Compound & Theory & Remark & E$_{m}$ of interstitial C along [$\bar{1}$11] [eV] & E$_{m}$ of interstitial C along [2$\bar{5}$7] [eV] \\
\hline
C diffusion along the Σ13 (431)[-111] symmetric tilt grain boundary in fcc Cu & DFT-PBEsol & the same calculation in r2SCAN missed its lab check & 0.88 & 1.15 \\